First-principles data

compound; case; functional; remark; result
polar o-ZrO2 co-doped on the cation sublattice with Y (12.5%) and Nb (12.5%); stress-free, one quasi-random Zr24Y4Nb4O64 cell, uniform polarization reversal with oxygen crossing the cation planes, through Pbcm; r²SCAN; not checked against measurements; "switching barrier Eb 127.9 meV per formula unit; energy difference between the reversed and initial states at fixed dopant positions 0.7 meV per formula unit; Ps = ΔP/2 along the c axis 69.2 μC/cm²"
polar orthorhombic (Pca21) HfO2 with Si on 3.12% of the cation sites and uncompensated vacancies on 3.12% of the O sites; stress-free, one quasi-random Hf31SiO62 cell, uniform polarization reversal with the polar and spacer layers swapping roles; GGA-PBEsol; not checked against measurements; "switching barrier Eb 71.4 meV per formula unit; energy difference between the reversed and initial states at fixed dopant positions 33.1 meV per formula unit; Ps = ΔP/2 along the c axis 50.4 μC/cm²"
polar orthorhombic (Pca21) Hf0.5Zr0.5O2 with La on 6.25% of the cation sites and compensating vacancies on 1.56% of the O sites; (111) film at -2% biaxial strain, one quasi-random Hf15Zr15La2O63 cell, lowest unconstrained path found for polarization reversal in 32 formula units; r²SCAN; not checked against measurements; switching barrier Eb 47.2 meV per formula unit
polar orthorhombic (Pca21) HfO2; (101) film at -3% biaxial strain, lowest unconstrained path found for polarization reversal in 32 formula units; GGA-PBEsol; "not checked against measurements; the path passes a structure below both polar states; the saddle is unconfirmed; its saddle is one of uniform reversal"; switching barrier Eb 28.3 meV per formula unit
polar Pca2₁ Hf0.5Zr0.5O2 with anion-site N at 6.25% and charge-compensating O vacancies at 3.12% of the O sites; stress-free, one quasi-random Hf16Zr16O58N4 cell, uniform polarization reversal with the polar and spacer layers swapping roles; HSE06 on r2SCAN+rVV10 geometries; not checked against measurements; switching barrier Eb 45.9 meV per formula unit
Pca2₁ HfO2 with 25% Zr on the cation sites; stress-free, one quasi-random Hf24Zr8O64 cell, uniform polarization reversal with oxygen crossing the cation planes, through Pbcm; r²SCAN; not checked against measurements; "switching barrier Eb 171.7 meV per formula unit; energy difference between the reversed and initial states at fixed dopant positions 0.0 meV per formula unit; Ps = ΔP/2 along the c axis 68.9 μC/cm²"
polar orthorhombic (Pca21) Hf0.5Zr0.5O2 with Ga on 6.25% of the cation sites and compensating vacancies on 1.56% of the O sites; (001) film at -2% biaxial strain, one quasi-random Hf15Zr15Ga2O63 cell, lowest unconstrained path found for polarization reversal in 32 formula units; r²SCAN; "not checked against measurements; the path passes a structure below both polar states"; switching barrier Eb 33.2 meV per formula unit
Mg/Mo co-substituted wurtzite AlN with cation-site fractions of 25% Mg and 8.33% Mo; stress-free, one quasi-random Al32Mg12Mo4N48 cell, uniform polarization reversal through the layered hexagonal structure; r²SCAN; "not checked against measurements; an electronic state is unsure; a structure wasn't relaxed in its final electronic state; sensitive to the k-mesh or electronic state"; "switching barrier Eb 110.6 meV per formula unit; energy difference between the reversed and initial states at fixed dopant positions 23.4 meV per formula unit"